* amorphous HfO2 on amorphous InGa3Zn2O8, Hf atom (bonded to 6 O at 2.00 to 2.25 Å; 2.6 Å from the defect's centre; 0.1 Å into the amorphous HfO2 from the interface) at an O vacancy (charge +2; 2.0 Å into the amorphous HfO2 from the interface) in a stack: r2SCAN ΔSCF on HSE06 geometries (remark: atoms' shifts narrowly missed their lab check; one small model of the interface; the frozen core made Hf's shifts 21% too large in test molecules) core-level Hf 4f binding-energy shift (relative to the mean line inside the amorphous HfO2 without the defect) 0.54 eV
* β-Si3N4(10-10) slab capped with 4.5 NH2/nm² and 4.5 NH/nm², etch step (*N)2SiF2 + HF(g) → (*N)SiF3 + *NH (HF breaking the Si-N back bond; once the site has reacted with 1 HF), 1.32 nm² cell: rev-vdW-DF2//r2SCAN+rVV10 (remark: r2SCAN+rVV10 missed its lab check on barriers) activation barrier (from the adsorbed state) 1.77 eV, transition-state energy (relative to the separated reactants) 0.88 eV, reverse barrier 1.80 eV
* thermal atomic layer deposition of Ir on Ir(111) from Ir(CH2CHCH2)(CO)3 and O3, with Ir(CH2CHCH2)(CO)3 dosed first, doses: 10 Pa for 2 s then 100 Pa for 10 s, with 5 s purges: a mean-field microkinetic model on RPBE//rev-vdW-DF2 (worse than guessing on published processes) (remark: this model missed its lab check; the model has no sink for the precursor's carbon, so any that stays limits growth; saturation is unsure, as dense layers rebuild the surface; self-limited growth) net Ir growth per cycle (100 °C) 0.21 atoms/nm²
* HfZrO4 (Pc), nitrogen atom occupying an oxygen lattice site paired with a scandium atom occupying a hafnium lattice site, polar orthorhombic phase, Hf and Zr in alternate (001) planes, charge +3, spin 1/2, on the O site with 2 Hf and 1 Zr at a mean 2.11 Å, about C1 symmetry, nucleus: O with 2 Hf at 2.10 to 2.35 Å and 2 Zr at 2.22 to 2.23 Å, 3.61 Å from the atom with the most spin: r2SCAN on HSE06 geometries quadrupole coupling eQVzz/h of ¹⁷O 0.90 MHz, net spin on the atom (in its Voronoi cell) 0.010 electrons
* homogeneous gas reaction Ta(CH3)3Cl2 + O → Ta(CH2)(CH3)2Cl2 + OH (abstraction by O): PBE0-D3(BJ)//ωB97X-D3(BJ) (remark: the same calculation in ωB97M-V missed its lab check on transition metals' reaction enthalpies) reaction enthalpy at 298 K -30.3 kJ/mol
* In2O3 in the Ia-3 structure with 3.12% substitution of In by Te (9.5×10²⁰ cm⁻³), periodic array of neutral dopants, site beside 6 O, at the undoped r2SCAN lattice, site symmetry 3, no spin-orbit coupling: r2SCAN (remark: the same calculation in HSE06 missed its lab check; another form is close in energy, and other methods may prefer it) theoretical change in the band gap on doping (between the host-like band edges) 0.460 eV
* a-InGaZnO (In:Ga:Zn = 4:1:1), In atom (bonded to 6 O; to 5 O without the defect; 2.66 Å from the defect) at an O vacancy (charge +2; the missing O was bonded to 2 In and 1 Ga; nearest metals In at 2.0 Å, Ga at 2.1 Å, In at 2.7 Å, Zn at 3.1 Å and Ga at 3.1 Å): r2SCAN (remark: not checked against measurements; a learned potential made the glass; without the cell's charged background, about 0.2 eV higher per unit of positive charge; with the core hole its sign may differ) initial-state In 1s binding-energy shift (relative to its element's mean in the defect-free film) 0.49 eV, initial-state In 1s binding-energy shift (relative to the same atom without the defect) 0.22 eV
* zinc-blende GaP (F-43m), sulfur atom occupying a phosphorus lattice site paired with a missing gallium atom, charge 0, spin 1, about C3v symmetry, nucleus: P with 3 Ga at 2.34 to 2.36 Å, with the most spin, mean of 3 alike: HSE06 (remark: the isotropic part lacks core polarization) isotropic ³¹P hyperfine coupling a 245 MHz, axial ³¹P hyperfine coupling b (A∥ = a + 2b) 77.3 MHz
* single-silanol-terminated (101) surface of α-cristobalite SiO2 with a hydroxyl density of 4.9 nm⁻², etch step (*CH2)SiF(CH3)2 + HF(g) → *CH3 + SiF2(CH3)2(g) (HF breaking the last Si-C back bond), 1.63 nm² cell: r2SCAN+rVV10 highest occupied level of the slab (after the step, with any gaseous product gone, relative to vacuum) -7.98 eV, lowest unoccupied level of the slab (after the step, with any gaseous product gone, relative to vacuum) -1.35 eV, change in the cell's outward dipole (after the step, with any gaseous product gone, from the surface before the step) -0.19 e Å
* a-InGaZnO (In:Ga:Zn = 5:1:3), 13 O atoms (those within 4 Å of the defect) at an O vacancy holding one H (charge +1; as H on metal; the missing O was bonded to 3 In and 1 Zn; nearest metals Zn at 1.9 Å, In at 2.1 Å, In at 2.2 Å, In at 2.8 Å and Zn at 3.0 Å): r2SCAN (remark: not checked against measurements; a learned potential made the glass; without the cell's charged background, about 0.2 eV higher per unit of positive charge) mean initial-state O 1s binding-energy shift (relative to the same atoms without the defect) 0.10 eV
* O-site N near the a-Al2O3/a-InGaZnO4 interface, 2.7 Å into the amorphous InGaZnO4 from interface 2: HSE06 (remark: one site in one model; the glass itself may hold the carrier; the defect moves or rebonds away from this site; includes a wider rearrangement of the stack; an unsure charge correction; this method missed its lab check) transition level above valence band of amorphous InGaZnO4 (+4/-1) 2.10 eV
* fluorinated α-phase Al2O3(0001) with 10.2 F per square nanometre, ligand transfer F* + SiBr4 → Br* + SiFBr3, which hands Br to a top Al atom (originally bonded to 2 O and 2 F), 1.37 nm² cell: r2SCAN+rVV10 (remark: the starting site has a lower form) length of the new Br-Al bond in the product 2.21 Å